Compound	Space group	System	Functional	Remark	Computed band gap [eV]
Ir2Ni intermetallic	I4/mmm	(101) surface plane, 10.4 Å thick	mBEEF	-	0.00
rhodium indium phosphide Rh2InP	Pmmn	(100) surface plane, 5.3 Å thick	HSE06	-	0.00
Mg4SnTeSe4	Cm	-	HSE06	-	2.21
KSrBi intermetallic	P6_3/mmc	(10-10) surface plane, 20.4 Å thick	PBEsol	-	0.00
YMn2GeSi	-	(100)-oriented film, around 8 angstroms thick, outermost manganese swapped out for iron	HSE03	-	0.00
CoAg2Cu3 intermetallic	P-3m1	(11-20) surface plane, 8.0 Å thick	r²SCAN	-	0.00
tin selenide SnSe3	P2_1/m	(100) surface plane, 11.2 Å thick	PBEsol	-	0.25
copper nickel oxide Cu2NiO3	Pmmn	-	HSEsol	not the ground state; doubtful	1.32